When the reaction Si2H6 → SiH3* + SiH3* on Ge(100)-p(2×2) (bare surface, buckled dimers) (1.28 nm² cell) is calculated with optB88-vdW//r²SCAN+rVV10 (remark: r2SCAN+rVV10 missed its lab check on barriers; a higher saddle may lie on the way; a lower path may exist; an unconfirmed saddle), the reaction barrier from the adsorbed state is 0.89 eV and the apparent activation energy relative to the separated reactants is 0.33 eV.
When the reaction CH3S* + H2 → MeSH + H* at a full inhibitor layer of methanethiol (bound by MeSH → CH3S* + ½ H2; 8.1 per nm²) on clean W(110) (1.48 nm² cell) is calculated with r²SCAN+rVV10 (remark: this method missed its lab check on layers' densities and losses; a higher saddle may lie on the way), the reaction barrier from the adsorbed state is 1.32 eV and the apparent activation energy relative to the separated reactants is 1.26 eV.
When the reaction C8H20NSi* → CH2* + C7H18NSi* at a full inhibitor layer of butyl(dimethylamino)dimethylsilane (bound by SiMe2(nBu)(NMe2) → SiC8H20N* + ½ H2; 2.0 per nm²) on clean Mo(110) (1.54 nm² cell) is calculated with RPBE//r²SCAN+rVV10 (remark: r2SCAN+rVV10 missed its lab check on layers' densities and losses; an unconfirmed saddle), the reaction barrier is 0.53 eV.
When the reaction BuSH → SBu* + H* (by S-H scission; BuSH = butanethiol) on (-111) facet of monoclinic HfO2 bearing 2.3 terminal and 2.3 bridging hydroxyl (OH) groups per square nanometer (1.31 nm² cell) is calculated with HSE06-D3(BJ)//r²SCAN+rVV10 (remark: r2SCAN+rVV10 missed its lab check on barriers), the reaction barrier from the adsorbed state is 0.09 eV and the apparent activation energy relative to the separated reactants is -1.27 eV.